{"formula": "zinc lead telluride (Zn3PbTe4)", "sg": "Pm-3m, No. 221", "xc": "MACE-MPA-0 (machine-learned potential)", "polycrystalline longitudinal sound velocity [km/s]": 3.181, "polycrystalline shear wave velocity [km/s]": 1.690, "elastic-constant Debye temperature TD [K]": 186.4}
{"formula": "intermetallic WNi3", "sg": "Pm-3n, No. 223", "xc": "PET-OMat-S (machine-learned potential)", "polycrystalline longitudinal sound velocity [km/s]": 4.882, "polycrystalline shear wave velocity [km/s]": 1.787, "elastic-constant Debye temperature TD [K]": 263.3}
{"formula": "intermetallic Cu3IrIn8", "sg": "Pm-3m, No. 221", "xc": "DFT-PBEsol", "polycrystalline longitudinal sound velocity [km/s]": 3.810, "polycrystalline shear wave velocity [km/s]": 2.003, "elastic-constant Debye temperature TD [K]": 243.1}
{"formula": "intermetallic VCd3", "sg": "Pm-3m, No. 221", "xc": "MACE-MPA-0 (machine-learned potential)", "polycrystalline longitudinal sound velocity [km/s]": 3.401, "polycrystalline shear wave velocity [km/s]": 1.722, "elastic-constant Debye temperature TD [K]": 212.5}
{"formula": "F6GeNaTl", "sg": "F-43m, No. 216", "xc": "PET-MAD-S 1.6 (machine-learned potential)", "polycrystalline longitudinal sound velocity [km/s]": 3.421, "polycrystalline shear wave velocity [km/s]": 1.836, "elastic-constant Debye temperature TD [K]": 243.7}
{"formula": "intermetallic Co5Ni7", "sg": "Cmmm, No. 65", "xc": "DFT-PBEsol", "polycrystalline longitudinal sound velocity [km/s]": 6.512, "polycrystalline shear wave velocity [km/s]": 3.591, "elastic-constant Debye temperature TD [K]": 546.1}
{"formula": "potassium uranium copper telluride (KUCuTe3)", "sg": "Cmcm, No. 63", "xc": "DFT-PBEsol", "polycrystalline longitudinal sound velocity [km/s]": 2.346, "polycrystalline shear wave velocity [km/s]": 1.210, "elastic-constant Debye temperature TD [K]": 129.1}
{"formula": "tin phosphide (SnP2)", "sg": "Pa-3, No. 205", "xc": "SevenNet-0 (machine-learned potential)", "polycrystalline longitudinal sound velocity [km/s]": 4.158, "polycrystalline shear wave velocity [km/s]": 2.089, "elastic-constant Debye temperature TD [K]": 249.9}
{"formula": "intermetallic Ir7In", "sg": "Fm-3m, No. 225", "xc": "BLYP", "polycrystalline longitudinal sound velocity [km/s]": 4.727, "polycrystalline shear wave velocity [km/s]": 2.581, "elastic-constant Debye temperature TD [K]": 341.0}
{"formula": "AsBi3Ga4", "sg": "P-43m, No. 215", "xc": "PET-MAD-S 1.6 (machine-learned potential)", "polycrystalline longitudinal sound velocity [km/s]": 3.458, "polycrystalline shear wave velocity [km/s]": 1.973, "elastic-constant Debye temperature TD [K]": 211.0}
{"formula": "intermetallic MgYCu2", "sg": "Fm-3m, No. 225", "xc": "PET-OMat-S (machine-learned potential)", "polycrystalline longitudinal sound velocity [km/s]": 4.089, "polycrystalline shear wave velocity [km/s]": 1.791, "elastic-constant Debye temperature TD [K]": 228.5}
{"formula": "Hf4BP3", "sg": "Pm-3m", "xc": "SevenNet-0 (machine-learned potential)", "polycrystalline longitudinal sound velocity [km/s]": 4.464, "polycrystalline shear wave velocity [km/s]": 2.214, "elastic-constant Debye temperature TD [K]": 287.9}
{"formula": "intermetallic NbNi7", "sg": "Fm-3m, No. 225", "xc": "SevenNet-0 (machine-learned potential)", "polycrystalline longitudinal sound velocity [km/s]": 5.795, "polycrystalline shear wave velocity [km/s]": 2.685, "elastic-constant Debye temperature TD [K]": 396.8}
{"formula": "strontium thallium oxide (SrTlO3)", "sg": "Pm-3m, No. 221", "case": "constrained to the BaTlO3 lattice", "xc": "MACE-MPA-0 (machine-learned potential)", "polycrystalline longitudinal sound velocity [km/s]": 3.980, "polycrystalline shear wave velocity [km/s]": 2.009, "elastic-constant Debye temperature TD [K]": 262.6}
{"formula": "intermetallic LiNbIrTl", "sg": "F-43m, No. 216", "xc": "PET-OMAD-S (machine-learned potential)", "polycrystalline longitudinal sound velocity [km/s]": 4.106, "polycrystalline shear wave velocity [km/s]": 1.863, "elastic-constant Debye temperature TD [K]": 248.1}
{"formula": "intermetallic ZrRuCoAl", "sg": "F-43m, No. 216", "xc": "MACE-MPA-0 (machine-learned potential)", "polycrystalline longitudinal sound velocity [km/s]": 6.292, "polycrystalline shear wave velocity [km/s]": 3.487, "elastic-constant Debye temperature TD [K]": 471.1}
{"formula": "vanadium chromium boride (VCrB4)", "sg": "Pmma, No. 51", "xc": "DFT-r2SCAN", "polycrystalline longitudinal sound velocity [km/s]": 10.39, "polycrystalline shear wave velocity [km/s]": 6.605, "elastic-constant Debye temperature TD [K]": 1090}
{"formula": "Co2Si", "sg": "Fm-3m", "xc": "MACE-MPA-0 (machine-learned potential)", "polycrystalline longitudinal sound velocity [km/s]": 6.438, "polycrystalline shear wave velocity [km/s]": 2.990, "elastic-constant Debye temperature TD [K]": 433.9}
{"formula": "H6Rb2Si", "sg": "Fm-3m, No. 225", "xc": "PET-MAD-S 1.6 (machine-learned potential)", "polycrystalline longitudinal sound velocity [km/s]": 3.281, "polycrystalline shear wave velocity [km/s]": 1.602, "elastic-constant Debye temperature TD [K]": 218.0}
{"formula": "intermetallic Mg2GdAu", "sg": "I4/mmm, No. 139", "xc": "DFT-HSE06", "polycrystalline longitudinal sound velocity [km/s]": 3.537, "polycrystalline shear wave velocity [km/s]": 1.885, "elastic-constant Debye temperature TD [K]": 227.2}
{"formula": "beta1-Ni3Si", "xc": "MACE-MPA-0 (machine-learned potential)", "polycrystalline longitudinal sound velocity [km/s]": 6.565, "polycrystalline shear wave velocity [km/s]": 3.507, "elastic-constant Debye temperature TD [K]": 528.1}
{"formula": "Ag3AsSe4", "sg": "P-43m, No. 215", "xc": "DFT-r2SCAN", "polycrystalline longitudinal sound velocity [km/s]": 3.394, "polycrystalline shear wave velocity [km/s]": 1.358, "elastic-constant Debye temperature TD [K]": 154.3}
{"formula": "CaLaGa4", "sg": "F-43m", "xc": "MACE-MPA-0 (machine-learned potential)", "polycrystalline longitudinal sound velocity [km/s]": 3.811, "polycrystalline shear wave velocity [km/s]": 2.124, "elastic-constant Debye temperature TD [K]": 254.1}
{"formula": "nickel antimonide (Ni7Sb)", "sg": "Fm-3m, No. 225", "xc": "PET-OMat-S (machine-learned potential)", "polycrystalline longitudinal sound velocity [km/s]": 5.335, "polycrystalline shear wave velocity [km/s]": 2.662, "elastic-constant Debye temperature TD [K]": 390.2}